Simulation summary

Crystal, Space group, Case, Theory, Result
CoTiSi₄ (11-20), R-3m, 5.4 Å thick film, r2SCAN meta-GGA, mean distance to the nearest neighbour 2.287 Å; distance between the film's outermost nuclei 3.636 Å; shortest distance between two atoms 2.205 Å
Ga₂Au₈Sc (001), C2/m, 19.4 Å thick film, DFT (PBEsol), mean distance to the nearest neighbour 2.739 Å; distance between the film's outermost nuclei 18.27 Å; shortest distance between two atoms 2.680 Å
Mg₄Ca₃ (101), I4/mmm, 7.4 Å thick film, r2SCAN meta-GGA, mean distance to the nearest neighbour 3.221 Å; distance between the film's outermost nuclei 6.131 Å; shortest distance between two atoms 3.047 Å
GaTi₆N, -, "(11-20) surface slab, thickness ≈ 12 Å, indices referred to the ordered cell, Zr substituted for the outermost Ti", DFT (PBEsol), mean distance to the nearest neighbour 2.134 Å; height between the outermost atoms 10.85 Å; distance from a replaced site to the nearest atom of the rest of the film 2.101 Å
Ga₄Zn₃Mg₂ (110), Fmmm, 8.8 Å thick film, r2SCAN meta-GGA, mean distance to the nearest neighbour 2.669 Å; shortest distance between two atoms 2.439 Å
FeLa (11-20), R-3m, 7.9 Å thick film, DFT (PBEsol), mean distance to the nearest neighbour 2.436 Å; distance between the film's outermost nuclei 6.085 Å; shortest distance between two atoms 2.169 Å
Sb4SeTe5, Imm2, "(100) surface, 6.5 Å film", r2SCAN meta-GGA, mean distance to the nearest neighbour 2.879 Å; distance between the film's outermost nuclei 5.656 Å; shortest distance between two atoms 2.572 Å
BaMgAu2, R-3m, "(11-20) surface, 14.1 Å film", r2SCAN meta-GGA, mean distance to the nearest neighbour 2.908 Å; distance between the film's outermost nuclei 11.85 Å; shortest distance between two atoms 2.720 Å
LaCuIrGe2, I-4m2, "(100) surface, 4.2 Å film", r2SCAN meta-GGA, mean distance to the nearest neighbour 2.507 Å; distance between the film's outermost nuclei 3.388 Å; shortest distance between two atoms 2.426 Å
ZrLaAs (001), P4/nmm, 8.2 Å thick film, r2SCAN meta-GGA, mean distance to the nearest neighbour 2.970 Å; distance between the film's outermost nuclei 5.795 Å; shortest distance between two atoms 2.884 Å
Sc2Al3Ge2, C2/m, "(100) surface, 4.8 Å film", r2SCAN meta-GGA, mean distance to the nearest neighbour 2.702 Å; distance between the film's outermost nuclei 3.473 Å; shortest distance between two atoms 2.649 Å
GaNiZr₄ (100), I422, 6.7 Å thick film, r2SCAN meta-GGA, mean distance to the nearest neighbour 2.663 Å; distance between the film's outermost nuclei 4.910 Å; shortest distance between two atoms 2.572 Å
AuSrP, -, "(100) surface slab, thickness ≈ 8 Å, indices referred to the ordered cell, Cu substituted for the outermost Au", DFT (PBEsol), mean distance to the nearest neighbour 2.586 Å; height between the outermost atoms 6.517 Å; distance from a replaced site to the nearest atom of the rest of the film 2.302 Å
Zn₂Cd₂S₃Se (11-20), R3m, 6.0 Å thick film, HSE06 hybrid DFT, mean distance to the nearest neighbour 2.382 Å; distance between the film's outermost nuclei 4.428 Å; shortest distance between two atoms 2.263 Å
TiVMoCo, F-43m, "(110) surface, 4.2 Å film", r2SCAN meta-GGA, mean distance to the nearest neighbour 2.366 Å; distance between the film's outermost nuclei 2.295 Å; shortest distance between two atoms 2.294 Å
Zr2CoSi2, C2/m, "(001) surface, 8.2 Å film", r2SCAN meta-GGA, mean distance to the nearest neighbour 2.453 Å; distance between the film's outermost nuclei 6.362 Å; shortest distance between two atoms 2.236 Å